* MgMn4Se5 [I-4]: r2SCAN+rVV10 magnetisation μ₀M with spins free to rotate 0.00 T, E_FM − E_min (minimum over collinear and non-collinear orders) 122 meV per magnetic atom
* Na2Mn5Ge2O10 [C2]: r2SCAN+U magnetisation μ₀M with spins free to rotate 0.12 T, E_FM − E_min (minimum over collinear and non-collinear orders) 122 meV per magnetic atom
* Cu2ZrF10 [P-6m2]: r2SCAN magnetisation μ₀M with spins free to rotate 0.00 T, E_FM − E_min (minimum over collinear and non-collinear orders) 161 meV per magnetic atom
* CdCo3S4 [P-43m]: r2SCAN magnetisation μ₀M with spins free to rotate 0.00 T, net magnetic moment per magnetic atom with unconstrained spin directions 0.00 μB
* hexagonal FeInO3: r2SCAN+U magnetisation μ₀M with spins free to rotate 0.00 T, E_FM − E_min (minimum over collinear and non-collinear orders) 202 meV per magnetic atom
* Na4Mn3Si2O9 [P-62m]: r2SCAN+U magnetisation μ₀M with spins free to rotate 0.00 T, E_FM − E_min (minimum over collinear and non-collinear orders) 114 meV per magnetic atom
* Na3MnGaO3F2 [P3m1]: r2SCAN+U magnetisation μ₀M with spins free to rotate 0.00 T, net magnetic moment per magnetic atom with unconstrained spin directions 0.00 μB
* ZnFeInO4 [R3m]: r2SCAN+U magnetisation μ₀M with spins free to rotate 0.00 T, net magnetic moment per magnetic atom with unconstrained spin directions 0.00 μB
* YMnIn [P-62m]: r2SCAN magnetisation μ₀M with spins free to rotate 0.00 T, E_FM − E_min (minimum over collinear and non-collinear orders) 160 meV per magnetic atom
* spinel ZnFe2O4 [Fd-3m]: r2SCAN+U magnetisation μ₀M with spins free to rotate 0.00 T, net magnetic moment per magnetic atom with unconstrained spin directions 0.00 μB
* BaMn5Sb4 [I-4m2]: r2SCAN+rVV10 magnetisation μ₀M with spins free to rotate 0.11 T, E_FM − E_min (minimum over collinear and non-collinear orders) 297 meV per magnetic atom